Simulation summary

Ba2PbMoO6 (space group R3) was studied in DFT-r2SCAN, where its net magnetic moment μ equals 0.00 μB/atom.